{"formula": "O at the bcc Mo Σ13 (431)[-111] symmetric tilt boundary", "case": "area per solute atom of 1.01 nm²", "xc": "RPBE", "remark": "only its sign in r2SCAN was checked against measurements", "change in Griffith work of interfacial separation per solute atom (Rice-Wang, negative if embrittling), solute at the energetically preferred site on either fracture surface [eV]": -2.07}
{"formula": "hydroxylated α-Al2O3(0001) with 15.3 bridging OH/nm², after adsorption of 4.4 HF/nm²", "case": "reaction HF(g) → HF(surface, split or whole), A = 1.37 nm² per surface cell", "xc": "r2SCAN+rVV10", "remark": "not checked against measurements; a rebuilt layer, which a real surface needn't reach", "mean energy of reaction for building up this coverage from zero [eV]": -1.35, "avg. reaction energy, initial coverage 2.9 nm⁻², final coverage as stated [eV]": -1.32}
{"formula": "one Co atom on free-standing graphene with a six-atom hole (one ring) whose 6 rim atoms each carry one H", "case": "at the transition state for passing through", "xc": "r2SCAN+rVV10", "out-of-plane distance from the centre plane of the sheet [Å]": 0.33, "Bader charge of Co [e]": 0.53, "Hirshfeld-partitioned spin magnetization on Co [μ_B]": 1.54, "net spin moment [μ_B]": 1, "shortest Co-H distance [Å]": 1.74, "shortest Co-C distance [Å]": 1.90}
{"formula": "InGaZnO4", "sg": "P2/m", "case": "N on O's site next to Zn on Ga's site, Ga and Zn ordered in rows, charge +3, spin 1/2, on the O site with 1 Ga and 3 In at a mean 2.15 Å, about C1 symmetry, nucleus: Ga with 5 O at 1.85 to 2.23 Å, 3.52 Å from the atom with the most spin", "xc": "DD-PBE0 on HSE06 geometries", "nuclear quadrupole coupling constant (NQCC) of gallium-69 [MHz]": 20.7, "net spin within the atom's Voronoi cell [electrons]": 0.000}
{"formula": "reaction of ZrCl4 with HCOOH to form Zr(HCOO)Cl3 and HCl in the gas phase", "xc": "CCSD(T)//ωB97X-D3(BJ)", "remark": "the same calculation in ωB97M-V missed its lab check on transition metals' reaction enthalpies", "heat of reaction ΔH at 298 K [kJ mol⁻¹]": -6.7}
{"formula": "surface reaction Al(CH3)2Cl_ads → Al(CH3)Cl_ads + CH3_ads at the Al/Ir-terminated (110) surface of IrAl", "xc": "harmonic transition-state theory on optB88-vdW//rev-vdW-DF2", "remark": "the same calculation in rev-vdW-DF2 missed its lab check on barriers; only an estimate, as no saddle converged", "log10 k_fwd (s⁻¹) at 200 °C": 12.9, "log10 k_fwd (s⁻¹) at 300 °C": 13.1, "log10 k_fwd (s⁻¹) at 400 °C": 13.1, "log10 of the backward rate constant in site⁻¹ s⁻¹ at 300 °C and unit coverages": 9.7, "log10 of the reactive uptake coefficient per gas-surface collision at T = 300 °C": 0.0}
{"formula": "amorphous SiO2 with 4.1 OH per nm²", "case": "HfCl4 adsorbed on a full inhibitor layer of tris(dimethylamino)(methyl)silane (bound by SiMe(NMe2)3 + H* → SiC5H15N2* + C2H7N; 1.4 per nm²), 1.45 nm² cell", "xc": "HSE06-D3(BJ)//r2SCAN+rVV10", "remark": "not checked against measurements; one patch of a glass that a learned potential made; the slab has a lower form", "molecular adsorption energy (negative if bound) [eV]": -0.88}
{"formula": "4-layer stack of InSe in AbbA BccB CaaC AbbA stacking", "case": "stacking notation starts at the bottom, capitals mark anions", "xc": "rev-vdW-DF2", "remark": "not checked against measurements", "difference in mean electrostatic potential at the atomic sites (layer 2 minus layer 1, counted from the bottom) [mV]": 13.0, "difference in mean electrostatic potential at the atomic sites (layer 3 minus layer 2, counted from the bottom) [mV]": -6.2, "difference in mean electrostatic potential at the atomic sites (layer 4 minus layer 3, counted from the bottom) [mV]": -27.9}
{"formula": "clean CoSi2(111) surface with Si–Co–Si trilayer termination", "case": "C atom (bonded to 3 H and C) of intact adsorbed BuSH, adsorbate coverage of 0.91 per nm²", "xc": "r2SCAN ΔSCF on r2SCAN+rVV10 geometries", "remark": "not checked against measurements; the hole is probably overscreened in this small cell", "core-level C 1s binding-energy shift (relative to C bonded to 3 H and C in gaseous BuSH, after adding the adsorbate-free surface's work function) [eV]": -0.60, "final-state (screening) part of the C 1s shift (relative to C bonded to 3 H and C in gaseous BuSH, after adding the adsorbate-free surface's work function) [eV]": -1.35}
{"formula": "bare Au(111)", "case": "ordered monolayer of the carboxylic acid C5H10O2 (R-COOH → RCOO* + ½ H2, R = butyl), 3.92 molecules per nm², 2 per cell", "xc": "optB88-vdW on rev-vdW-DF2 geometries", "remark": "not checked against measurements; noisy by about 0.05 eV; without the herringbone reconstruction", "φ (uncoated substrate) [eV]": 5.51}
{"formula": "a rearranged form of bare β-Si3N4(0001), after replacing 2 N by 3 O at 5.3 places per nm²", "case": "1.50 nm² cell", "xc": "r2SCAN+rVV10", "remark": "a rebuilt layer, which a real surface needn't reach; from a provisional projection; the slab may be too thin", "⟨ICOHP⟩ of intact Si–N back bonds, before modification, surface Si sites taking up 1 added O [eV]": -7.98, "average Si-N back-bond ICOHP after surface modification (unbroken bonds, surface Si with 1 added O) [eV]": -8.22}
{"formula": "gaseous RhOI2", "case": "name: diiodooxorhodium", "xc": "ωB97M-V without VV10//ωB97X-D3(BJ)", "remark": "not checked against measurements", "rotationally averaged electronic polarisability in the static limit [Å³]": 17.4}